At the HSE06 on r2SCAN geometries level, heavily doped InP (F-43m) with 3.7% substitution of P by S ([S] = 7.3×10²⁰ cm⁻³) (without spin-orbit coupling, r2SCAN+rVV10 cell size and shape kept as before doping, periodically spaced neutral dopants) (remark: not checked against measurements) shows a height of the Fermi level above the conduction band bottom for rigid-band doping of the pure crystal to the same free-electron density of 1.006 eV and a density of states at the Fermi energy for a rigid-band model of the pristine host with equal electron density of 4.7e+21 per eV per cm³. At the HSE06 on r2SCAN geometries level, heavily doped InAs (F-43m) with 3.7% substitution of In by Si ([Si] = 6.6×10²⁰ cm⁻³) (without spin-orbit coupling, r2SCAN+rVV10 cell size and shape kept as before doping, periodically spaced neutral dopants) (remark: not checked against measurements; the Fermi level is uncertain; the sampled k-points may miss some valleys) shows a Fermi level position above the CBM of 1.434 eV. At the HSE06 on r2SCAN geometries level, As-substituted 3C-SiC (F-43m, 1.56% of the Si sublattice, dopant concentration 7.6×10²⁰ cm⁻³) (periodically repeated neutral dopants, lattice constants fixed at the undoped r2SCAN values, no SOC) (remark: not checked against measurements) shows a height of the Fermi level above the conduction band bottom for rigid-band doping of the pure crystal to the same free-electron density of 0.431 eV and a density of states at the Fermi energy for a rigid-band model of the pristine host with equal electron density of 2.8e+21 per eV per cm³. According to TASK on r2SCAN geometries, the P63mc phase of ZnO incorporating 2.6×10²¹ Hf atoms per cm³ in place of 6.25% of its Zn atoms (periodically repeated neutral dopants, lattice constants fixed at the undoped r2SCAN values, no SOC) (remark: not checked against measurements) has a Fermi level position above the CBM of 2.331 eV. At the TASK on r2SCAN geometries level, heavily doped GaAs (F-43m) with 3.7% substitution of As by Te ([Te] = 8.1×10²⁰ cm⁻³) (periodically repeated neutral dopants, lattice constants fixed at the undoped r2SCAN values, no SOC) (remark: not checked against measurements; the sampled k-points may miss some valleys) shows a height of the Fermi level above the conduction band bottom in the undoped crystal with the same free-electron density and a uniform neutralising background of 0.686 eV. According to r²SCAN, ZnO:Ge (P6_3mc, N_Ge = 8.8×10²⁰ cm⁻³, substitutional on 2.08% of the Zn sublattice) (periodically repeated neutral dopants, lattice constants fixed at the undoped r2SCAN values, no SOC) (remark: not checked against measurements; the Fermi level is uncertain) has a Fermi level position above the CBM of 1.472 eV. According to r²SCAN, beta-Ga₂O₃ (C2/m) containing 3.2×10²¹ fluorine atoms per cubic centimeter in place of 5.56% of its oxygen atoms (periodic supercell, dopant charge state q = 0, site next to 3 Ga (1 on tetrahedral sites), undoped r2SCAN cell parameters, site point group m, SOC not included) (remark: not checked against measurements; another form is close in energy, and other methods may prefer it) has a height of the Fermi level above the conduction band bottom for rigid-band doping of the pure crystal to the same free-electron density of 1.895 eV and a density of states at the Fermi energy for a rigid-band model of the pristine host with equal electron density of 3.6e+21 per eV per cm³. According to LAK on r2SCAN geometries, In2O3 (Ia-3) with Sn on 1.56% of the In sites (4.8×10²⁰ cm⁻³) (periodic array of neutral dopants, site beside 6 O, at the undoped r2SCAN lattice, site symmetry -3, no spin-orbit coupling) (remark: not checked against measurements; another form is close in energy, and other methods may prefer it) has a Fermi level position above the CBM of 0.812 eV. According to TASK on r2SCAN geometries, SnO₂:Cl (P42/mnm, 3.12% of the O sublattice, [Cl] = 1.7×10²¹ cm⁻³) (periodic doping, neutral dopants in a C_2v configuration, cell held at the pristine r2SCAN size and shape, no spin-orbit interaction) (remark: not checked against measurements; another form is close in energy, and other methods may prefer it) has a height of the Fermi level above the conduction band bottom for rigid-band doping of the pure crystal to the same free-electron density of 1.494 eV and a density of states at the Fermi energy for a rigid-band model of the pristine host with equal electron density of 2.3e+21 per eV per cm³. At the TASK on r2SCAN geometries level, As-substituted 3C-SiC (F-43m, 0.926% of the Si sublattice, dopant concentration 4.5×10²⁰ cm⁻³) (periodically repeated neutral dopants, lattice constants fixed at the undoped r2SCAN values, no SOC) (remark: not checked against measurements) shows a Fermi level position above the CBM of 0.321 eV. At the r²SCAN level, Sb-doped Si₃Ge (P-4m2, 3.12% of Ge sites substituted, 3.8×10²⁰ cm⁻³) (ordered alloy supercell, periodic charge-neutral doping, pristine r2SCAN lattice constants, SOC not included) (remark: not checked against measurements; the sampled k-points may miss some valleys) shows a height of the Fermi level above the conduction band bottom in the undoped crystal with the same free-electron density and a uniform neutralising background of 0.298 eV. At the HSE06 on r2SCAN geometries level, cubic In₂O₃ (space group Ia-3) in which Ta replaces 3.12% of the In atoms (9.5×10²⁰ cm⁻³) (neutral dopants periodically arranged on sites of symmetry 2 with 6-fold oxygen coordination, undoped lattice constants from r2SCAN, SOC omitted) (remark: not checked against measurements; another form is close in energy, and other methods may prefer it) shows a height of the Fermi level above the conduction band bottom in the undoped crystal with the same free-electron density and a uniform neutralising background of 1.783 eV. At the TASK on r2SCAN geometries level, GaN:Se (P6_3mc, N_Se = 6.1×10²⁰ cm⁻³, substitutional on 1.39% of the N sublattice) (periodically repeated neutral dopants, lattice constants fixed at the undoped r2SCAN values, no SOC) (remark: not checked against measurements) shows a Fermi level position above the CBM of 0.937 eV.